With PBEsol at r2SCAN's lattice, we obtain for the complex formed by a H interstitial and Si at the Al position in zinc-blende aluminium arsenide (#216) (defect charge 0, point group C3v) a d(H–Si) at the defect (64-atom host supercell, 1 k-point) of 1.576 Å.